Q: What does PET-OMAD-S (machine-learned potential) give for the (010) surface of W2C (space group Pbcn) (9.1 Å film)?
A: The surface energy is 3.45 J m-2.

Q: What does PBEsol give for TiWAl4 (space group Fdd2)?
A: The D_calc is 5.128 g/cm^3, the average nearest-neighbor distance is 2.636 Å, the a-axis lattice constant is 5.345 Å, the unit cell dimension b is 9.341 Å, the c lattice constant is 17.62 Å and the average distance from Al to its 15 nearest neighbors is 3.254 Å.

Task: estimate the LDA result for the (001) surface of rock-salt TiN (space group Fm-3m) (18.9 Å film) (remark: doubtful: it includes the strain energy of another functional's geometry).
Answer: surface energy 1.74 J m-2

Q: What does PBE give for the (010) facet of ordered Hf0.5Ti0.5Si (space group No. 11) (3.7 Å film)?
A: The average nearest-neighbor distance is 2.547 Å, the separation of the film's two opposite outermost atomic planes is 2.152 Å and the separation of the closest pair of atoms is 2.421 Å.

Task: estimate the PBEsol result for Al4AsSb3 (space group Cm) (remark: doubtful).
Answer: static relative permittivity 13.2

Task: estimate the PET-MAD-S 1.6+D3(BJ) (machine-learned potential) result for a sheet of 4H-tin diselenide (2 layers).
Answer: cleaving energy 0.32 J m-2

Q: What does PBEsol give for TaNbC2 (space group R-3m)?
A: The cell volume per atom is 11.0 Å³/atom.

Q: What does PBE0 give for In substituting for Pb (site 2 of 2) in Pb4CdSnTe6 (space group P-3m1) (1 in 12) (remark: doubtful)?
A: The cell spin magnetic moment is 0.500 Bohr magnetons and the maximum local spin moment is 0.090 Bohr magnetons.

Task: estimate the PBEsol result for neutral In on the Al site (InAl) (site 2 of 3) in ordered In0.5Al1.5O3 (space group No. 146) (40-atom cell, from the pure elements) (remark: doubtful).
Answer: ΔEf 4.27 eV

Task: estimate the PBE result for neutral Al on the Hf site (AlHf) in Hf2AuAl3 (space group No. 166) (24-atom cell, from the pure elements) (remark: doubtful: it includes the strain energy of another functional's geometry).
Answer: ΔEf 1.39 eV

Q: What does MACE-MPA-0 (machine-learned potential) give for I-site Te (TeI) (site 3 of 4) in AgInI4 (space group No. 164) (1 in 24) (remark: doubtful: it includes the strain energy of another functional's geometry)?
A: The ΔE_sub is 0.06 eV.

Q: What does PBEsol give for Sb-site Te (TeSb) in In3P2Sb (space group No. 156) (1 in 4) (remark: doubtful)?
A: The ΔE_sub is -0.16 eV.

Q: What does PBEsol give for the (100) facet of W2Co2CSe (space group No. 31) (3.8 Å film)?
A: The vacuum work function is 4.73 eV.

Q: What does MACE-MPA-0 (machine-learned potential) give for the (110) facet of ordered In0.5Ga0.5TlSe2 (space group No. 10) (10.2 Å film)?
A: The surface energy is 0.13 J m-2.

Task: estimate the PBE result for the (001) facet of cubic silicon diphosphide (8.5 Å film).
Answer: computed bandgap 0.00 eV
In experiments on bulk SiP2 (phase not stated), the band gap is 2.0 eV.

Q: What does PET-MAD-S 1.6 (machine-learned potential) give for Sn2Ge2AsS2Cl (space group No. 6) (remark: doubtful: it includes the strain energy of another functional's geometry)?
A: The E_f is -0.29 eV/atom.

Task: estimate the rev-vdW-DF2 result for neutral W on the Te site (WTe) (site 1 of 4) in ordered W0.5Mo0.5Se0.5S0.5Te (space group No. 156) (36-atom cell) (remark: doubtful).
Answer: computed max. energy gap near EF 0.280 eV

Q: What does PBEsol+D3(BJ) give for S substituting for P in a sheet of BP (1 in 16)?
A: The vacuum work function is 4.10 eV.

Task: estimate the LDA result for a neutral Mg vacancy (site 4 of 7) in Mg14MoGa (space group Amm2) (32-atom cell, from the pure elements) (remark: doubtful: it includes the strain energy of another functional's geometry).
Answer: ΔEf 0.82 eV

Task: estimate the HSE03 result for orthorhombic zinc silicon nitride (space group No. 33).
Answer: computed max. energy gap near EF 4.407 eV and computed energy gap between occupied and unoccupied states 4.407 eV

Task: estimate the r²SCAN result for a neutral Ir-on-Y antisite in C15 YIr2 (space group Fd-3m) (24-atom cell, Ir-rich).
Answer: ΔEf 1.15 eV

Task: estimate the PBE result for Cd8Zn3HgS2Se10 (space group P1).
Answer: computed max. energy gap near EF 0.548 eV and computed energy gap between occupied and unoccupied states 0.548 eV

Task: estimate the PBE result for NbW (space group No. 65).
Answer: a-axis lattice constant 3.229 Å, unit cell dimension b 4.554 Å, c lattice constant 4.605 Å, D_calc 13.57 g/cm^3, average nearest-neighbor distance 2.791 Å and separation of the closest pair of atoms 2.791 Å

Q: What does PBEsol give for the neutral I vacancy (VI) in CsTlClI (space group No. 99) (32-atom cell)?
A: The mean radial displacement of the defect's first coordination shell (positive outward) is -0.105 Å and the maximum host-atom displacement is 0.137 Å.

Task: estimate the r²SCAN result for Sb-site Ge (GeSb) (site 1 of 2) in In3As2Sb (space group No. 6) (1 in 4).
Answer: ΔE_sub 0.87 eV

Task: estimate the r²SCAN result for MoAl5 (space group No. 15).
Answer: a-axis lattice constant 8.493 Å, unit cell dimension b 4.901 Å and c lattice constant 9.184 Å

Q: What does PBE give for CoNiB2 (space group P21/m)?
A: The mean density of states in a window of roughly ±0.2 eV centred on EF is 0.470 states/eV per atom.

Task: estimate the CHGNet 0.3.0 (machine-learned potential) result for FeNiHf2O6 (space group No. 146).
Answer: GH 46.37 GPa, isotropic Young's modulus in the Voigt–Reuss–Hill (VRH) scheme 124.2 GPa, single-crystal elastic constant C11 228.4 GPa, single-crystal elastic constant C12 130.3 GPa, single-crystal elastic constant C13 85.12 GPa and single-crystal elastic constant C33 147.7 GPa

Task: estimate the PBE result for the (101) facet of CoIrSi4 (space group No. 123) (12.8 Å film).
Answer: vacuum work function 4.99 eV

Task: estimate the PBEsol result for the (001) surface of bridgmanite (MgSiO3) (space group Pnma) (4.8 Å film).
Answer: ionisation energy 6.00 eV

Task: estimate the LDA result for a sheet of ordered W0.5Mo0.5S2 (space group No. 6) (1 layer).
Answer: CBM depth below vacuum 4.25 eV

Q: What does SevenNet-0 (machine-learned potential) give for the (110) facet of TiNbGe4 (space group No. 22) (8.7 Å film)?
A: The surface energy is 1.14 J m-2.